DFT results

Calculations on Lu2SbO2 in I4/mmm with DFT-r2SCAN yield a formation energy of -2.91 eV per atom.

Calculations on Na2Al2Po3Te in Fmm2 with DFT (LDA) yield a formation energy of -0.53 eV per atom.

Calculations on TaRhNiLi in I-4m2 with DFT-PBEsol yield a formation energy of -0.27 eV per atom.

With AM05, we obtain for ordered MgHf0.5Ti0.5O3 in R3 (remark: doubtful: it includes the strain energy of another functional's geometry) a formation energy of -3.00 eV per atom.

Calculations on rubidium nickel selenide (RbNiSe2) in I-4m2 with DFT-r2SCAN yield a formation energy of -0.62 eV per atom.

With MS-B86bl, we obtain for the Ti-V-Bi compound Ti2VBi in P4/mmm a formation energy of -0.10 eV per atom.

Calculations on ordered Cs0.25Li0.75Cl in Cmmm with MACE-MPA-0 (machine-learned potential) yield a formation energy of -1.76 eV per atom.

Calculations on MgYGaSn in Pmmm with DFT-r2SCAN yield a formation energy of -0.52 eV per atom.

Calculations on the W-Ru compound WRu3 in Pm-3m with DFT-PBEsol yield a formation energy of -0.03 eV per atom.

Calculations on rubidium yttrium iodide (Rb3YI6) in R-3 with DFT-HSE06 yield a formation energy of -1.73 eV per atom.

With DFT-r2SCAN, we obtain for lithium gold arsenide (Li2AuAs) in P63/mmc a formation energy of -0.63 eV per atom.

Calculations on Mg2SiO4 in P-3m1 with MACE-MPA-0 (machine-learned potential) yield a formation energy of -2.90 eV per atom. Measurements on Mg2SiO4 (olivine, Pnma) find a formation enthalpy of -2170.4 kJ/mol, or -3.2135 eV/atom (298.15 K).

Calculations on the Mg-Au-Ag compound Mg2AuAg in P4/mmm with OFR2 yield a formation energy of -0.40 eV per atom.

Calculations on the Sr-In compound Sr5In in R32 with DFT-HSE06 (remark: doubtful: it includes the strain energy of another functional's geometry) yield a formation energy of -0.01 eV per atom.

Calculations on Al2Si2O7 in C2/m with DFT-HSE06 yield a formation energy of -2.99 eV per atom. Experimentally, Al2Si2O7 (metakaolinite) has a formation enthalpy of -792.7 kcal/mol (298 K).

Calculations on theta-Ni2Si with DFT-HSE06 yield a formation energy of -0.52 eV per atom. Measurements on Ni2Si (anti-PbCl2 type, low-temperature form, Pnma) find a formation enthalpy of -132 kJ/mol (298 K).

With optB88-vdW, we obtain for lanthanum tin germanide (LaSn2Ge2) in P-3m1 a formation energy of -0.32 eV per atom.

With optB88-vdW, we obtain for the Pt-Cd-Ag compound Pt3CdAg in P2/m a formation energy of -0.14 eV per atom.

Calculations on silver gold gallium telluride (AgAuGa2Te4) in P1 with DFT-PBEsol yield a formation energy of -0.13 eV per atom.

Calculations on Mg2PAs3 in Cmc21 with DFT-r2SCAN yield a formation energy of -0.34 eV per atom.

With DFT-HSE06, we obtain for Sc2ZrIn in P4/mmm a formation energy of -0.30 eV per atom.

With DFT-PBEsol, we obtain for the Ti-Mo compound Ti3Mo4 in R-3m a formation energy of -0.13 eV per atom.

With AM05, we obtain for Cs2BiF6 in P-3m1 a formation energy of -2.50 eV per atom.

Calculations on PbTiTeO6 in P312 with DFT-r2SCAN yield a formation energy of -1.93 eV per atom.